DFT results

crystal & system & functional & remark & shortest Ge-Cu distance from the solute [Å] & shortest Ge-Ta distance from the solute [Å] & Bader charge of the Ge solute [e] & Voronoi volume of the Ge solute [Å³] \\
\hline
Ge at the Cu/TaN coincidence phase boundary, (111) plane of Cu against the Ta-terminated (0001) plane of WC-type TaN & most stable site, one solute atom per 0.66 nm², matched at 4:3 surface cells, rotated by 30°, TaN strained by -0.6% and -0.6% & DFT-r2SCAN & an idealized interface, with no sites tried inside the TaN & 2.37 & 2.81 & -0.35 & 12.5 \\